Computed values

MoBr4(ads) → MoBr3(ads) + Br(ads) on Mo(110) at an I precoverage of 5.3 nm⁻², lateral cell area: 1.12 nm² by harmonic transition-state theory on r²SCAN+rVV10//rev-vdW-DF2 (remark: the same calculation in rev-vdW-DF2 missed its lab check on clean surfaces' barriers; the barrier may be too high, as the path starts above the reactants' lowest state; the layer rearranges into a higher form than its reference, and a lower one may exist; the barrier may be too low, as DFT didn't follow the whole path) -> log10 of the reactive sticking coefficient at 300 °C, neglecting site blocking by the layer 0.0
dissociation of adsorbed C2H2 into 2 adsorbed CH on Rh(111) with 3.0 preadsorbed CHC per nm², lateral cell area: 1.01 nm² by harmonic transition-state theory on rev-vdW-DF2 (remark: this method missed its lab check on clean surfaces' barriers; any barrier to entering the layer is left out) -> log10 of the reactive sticking coefficient at 300 °C, neglecting site blocking by the layer 0.0
HCOOH* → COOH* + H* on ethylbenzene-precovered Ru(0001) (1.3 molecules/nm²), 1.59 nm² cell, PhEt: ethylbenzene by harmonic transition-state theory on optB88-vdW//rev-vdW-DF2 (remark: the same calculation in rev-vdW-DF2 missed its lab check on clean surfaces' barriers; any barrier to entering the layer is left out) -> log10 of the reactive sticking coefficient at 300 °C, neglecting site blocking by the layer -0.2
the reaction Ni(iPr-amd)2* → Ni(CH3CH(CH3)NC(CH2)NCH(CH3)CH3)(iPr-amd)* + H* on Ni/Si-terminated NiSi(111) precovered with 2.6 Si per nm², 1.54 nm² cell, iPr-amd: N,N'-diisopropylacetamidinate by harmonic transition-state theory on optB88-vdW//rev-vdW-DF2 (remark: the same calculation in rev-vdW-DF2 missed its lab check on clean surfaces' barriers; may be too fast, as any rise to the separated fragments isn't counted) -> log10 of the reactive sticking probability at 300 °C 0.0
reaction Cu(iPr-amd)* → Cu(CH3CH(CH2)NC(CH3)NCH(CH3)CH3)* + H* on Al-terminated θ-CuAl2(001) precovered with 3.8 CH3 per nm², 1.83 nm² cell, iPr-amd: N,N'-diisopropylacetamidinate by harmonic transition-state theory on r²SCAN+rVV10//rev-vdW-DF2 (remark: the same calculation in rev-vdW-DF2 missed its lab check on clean surfaces' barriers; the surface itself rearranges; the search may have missed a lower arrangement of the layer; may be too fast, as any rise to the separated fragments isn't counted) -> log10 of the reactive sticking coefficient at 300 °C, neglecting site blocking by the layer 0.0
loss of one H atom from adsorbed AlH2I to the Al/Ir-terminated IrAl(110) surface, leaving AlHI* and H* by harmonic transition-state theory on RPBE//rev-vdW-DF2 -> log10 of the reactive sticking probability at 300 °C 0.0
elementary reaction Si2H6* → SiH3SiH2* + H* on Si-terminated MoSi2(112) (tetragonal phase) at a preadsorbed Si coverage of 16.9 nm⁻², lateral cell area: 1.24 nm² by harmonic transition-state theory on optB88-vdW//rev-vdW-DF2 (remark: the same calculation in rev-vdW-DF2 missed its lab check on clean surfaces' barriers; the layer has a lower arrangement that the search missed; the surface itself rearranges; counts from the reactant's rearranged layer) -> log10 of the reactive sticking probability at 300 °C -1.2
the reaction Ir(EtCp)(cod)* → Ir(cyclo[CCH2CH2CHCHCH2CH2CH])(EtCp)* + H* on Ir(111) precovered with 7.4 O per nm², 1.61 nm² cell, cod: 1,5-cyclooctadiene by harmonic transition-state theory on RPBE//rev-vdW-DF2 (remark: any barrier to entering the layer is left out; may be too fast, as any rise to the separated fragments isn't counted) -> log10 of the reactive sticking coefficient at 300 °C, neglecting site blocking by the layer -22.3
Si3H8* dissociation to SiH3SiHSiH3* + H* over the Ru/Si-terminated CsCl-type RuSi(110) slab by harmonic transition-state theory on optB88-vdW//rev-vdW-DF2 (remark: the same calculation in rev-vdW-DF2 missed its lab check on barriers; the surface itself rearranges; it probably has a faster way to split) -> log10 of the reactive sticking probability at 300 °C 0.0
Al(C2H5)3(ads) → Al(C2H5)2(ads) + C2H5(ads) on Al3Sc(111) (Al/Sc termination, Al precoverage 16.4 nm⁻²), lateral cell area: 1.16 nm² by harmonic transition-state theory on RPBE//rev-vdW-DF2 (remark: may be too fast, as any rise to the separated fragments isn't counted) -> log10 of the reactive sticking probability at 300 °C -5.2
reaction TaCp(CO)4* → TaCp(CO)3* + CO* on Si-terminated TaSi2(10-12) by harmonic transition-state theory on RPBE//rev-vdW-DF2 (remark: no saddle, and the path may rise further) -> log10 of the reactive sticking probability at 300 °C -21.1
transfer of one chlorine atom from SiH2Cl2* to the surface, leaving SiH2Cl*, on Co/Si-terminated CoSi(100) at an initial coverage of 20.5 Co* per nm², lateral cell area: 1.17 nm² by harmonic transition-state theory on optB88-vdW//rev-vdW-DF2 (remark: the same calculation in rev-vdW-DF2 missed its lab check on clean surfaces' barriers; the saddle is mainly another motion than the bond's breaking; further bonds break past the saddle) -> log10 of the reactive sticking probability at 300 °C 0.0